Formula  Symmetry  Functional  Remark  E − E(P3121) [meV per atom]
Te  R-3  CAM-B3LYP  doubtful: it includes the strain energy of another functional's geometry  29.04
stishovite (SiO2)  P42/mnm  rigid-ion Morse (force field)  -  258.9
Se  R-3  r2SCAN+D3(BJ)  -  24.82